Simulation summary

H/Si(100)-(2×1) (1 H per dimer atom) vs a-SiO₂ (OH density 4.1 nm⁻²), initial uptake of SiH3Cl with no inhibitor, precursor gas at 10 Pa; transition-state theory on ωB97M-V//r2SCAN+rVV10 (no better than guessing on published processes) (remark: r2SCAN+rVV10 missed its lab check on sticking probabilities; first steps on ideal surfaces, not a film's selectivity; one patch of a glass that a learned potential made; the slab has a lower form; this approach missed its lab check on selectivity); log10 of the ratio of the uptake rate on H-terminated Si to that on SiO₂ at 400 °C: -7.3; log10 of the ratio of the uptake rate on H-terminated Si to that on SiO₂ at 500 °C: -6.2; log10 of the ratio of the uptake rate on H-terminated Si to that on SiO₂ at 600 °C: -5.3